Computed values

According to BEEF-vdW, Ga13C2 (R-3m, no. 166) has a volume of 21 Å³/atom. According to PBE0, NiCO5 (P1, no. 1) (↑↓↑↓ spin order) has a largest spin moment on one atom of 1.619 μB and an energy relative to the parallel start of 0.421 meV per Ni atom.